{"compound": "SrSb2Te4", "space_group": "R-3m, No. 166", "method": "r²SCAN+rVV10", "mass density [g/cm^3]": 5.84, "ΔE vs. competing phases [meV atom⁻¹]": 62, "cohesive energy (E_coh) [eV per atom]": 3.12}